According to rVV10, Al2In2Te5S (Cm, no. 8) has a direction-averaged hole mass m_h (harmonic mean) of 0.530 m_0, an isotropic shear modulus μ (Hill approximation) of 11.10 GPa, an isotropic Young's modulus in the Voigt–Reuss–Hill (VRH) scheme of 29.24 GPa, a maximum zone-centre vibrational frequency of the computational cell of 327.7 cm^-1, an E_mix (ref. InAlS3 and InAlTe3, both Cmc21) of 34.12 meV/atom and a Poisson's ratio (Voigt–Reuss–Hill average) of 0.317.

According to HSE06, Ti2W (P21/m) (remark: doubtful: it includes the strain energy of another functional's geometry) has a formation energy per atom of 0.1 eV per atom.

According to WC, InZnNiTi (F-43m, no. 216) has a volume per atom of 15 A^3/atom.

According to HISS, a sheet of CoAlCl6 (C2) (1 layer) has a calculated bandgap energy of 4.3 eV.